Compound; Case; Theory; d(Al–Cl) for the bond formed by the reaction [Å]; MBO of the Al–Cl bond that forms in the reaction
intermediate complex in the ligand exchange MoCl₄ + Al(CH₃)₃ → Mo(CH₃)Cl₃ + Al(CH₃)₂Cl in the gas phase; triplet electronic state, with both the bonds the reaction breaks and those it forms; ωB97X-V; 2.20; 0.78